At the PET-MAD-S 1.6 (machine-learned potential) level, ZrPdSi in Pnma, no. 62 ((001) in-plane biaxial strain of +4.5%, no out-of-plane cell relaxation) shows an energy relative to the unstrained cell of 67.54 meV/atom and a mean in-plane stress, positive in tension of 13.57 GPa.
According to DFT (LDA), Ba3SSe2 in P-3m1 (+2% biaxial strain in the (11-20) plane, other dimensions held) has an energy relative to the unstrained cell of 7.841 meV/atom and a mean in-plane stress, positive in tension of 1.964 GPa.
According to DFT-r2SCAN, Zn7Cu in Fmmm, no. 69 ((010) in-plane biaxial strain of -4.5%, no out-of-plane cell relaxation) (remark: doubtful) has an energy relative to the unstrained cell of 43.31 meV/atom.
According to DFT-r2SCAN, Ge7Si in Cm, no. 8 (+1.5% [100] uniaxial strain) has an energy relative to the unstrained cell of 2.341 meV/atom and a uniaxial stress, positive in tension of 2.416 GPa.